Simulation summary

Q: What does transition-state theory on optB88-vdW//r2SCAN+rVV10 give for MoCl5 adsorbed on hydroxylated monoclinic HfO2(-111), with 2.3 terminal OH and 2.3 bridging OH per nm² (1.31 nm² cell, gas at 10 Pa) (remark: not checked against measurements; includes a rearrangement of the surface)?
A: The log10 of the equilibrium fractional coverage of the molecular (non-dissociated) precursor state at 250 °C, ignoring its reactions is 0.0.

Q: What does transition-state theory on optB88-vdW//r2SCAN+rVV10 give for tricarbonyl(trimethylenemethane)ruthenium adsorbed on a full inhibitor layer of phenol (bound by phenol + OH* → C6H5O* + H2O; 4.1 per nm²) on amorphous SiO2 with 4.1×10¹⁴ OH/cm² (1.45 nm² cell, gas at 10 Pa) (remark: not checked against measurements; one patch of a glass that a learned potential made; the slab has a lower form; with estimated vibrations)?
A: The log10 of the equilibrium fractional coverage of the molecular (non-dissociated) precursor state at 250 °C, ignoring its reactions is -7.4.

Q: What does transition-state theory on rev-vdW-DF2//r2SCAN+rVV10 give for tetrakis(dimethylamido)hafnium adsorbed on a full inhibitor layer of (3-aminopropyl)triethoxysilane (bound by APTES → SiC7H18NO2* + C2H5O*; 1.3 per nm²), less one molecule per cell, on bare W(110) surface (1.48 nm² cell, gas at 10 Pa) (remark: not checked against measurements; the inhibitors move aside, over an unknown barrier; with estimated vibrations)?
A: The log10 of the equilibrium fractional coverage of the molecular (non-dissociated) precursor state at 250 °C, ignoring its reactions is -0.1.

Q: What does transition-state theory on rev-vdW-DF2//r2SCAN+rVV10 give for Co(CO)3(NO) adsorbed on a full inhibitor layer of aniline (bound by aniline → C6H6N* + ½ H2; 4.5 per nm²), less one molecule per cell, on bare TiN(100) slab (1.78 nm² cell, gas at 10 Pa) (remark: not checked against measurements; it binds more strongly between the inhibitors; rates may be too high at low temperature; with estimated vibrations)?
A: The log10 of the equilibrium fractional coverage of the molecular (non-dissociated) precursor state at 250 °C, ignoring its reactions is -10.2.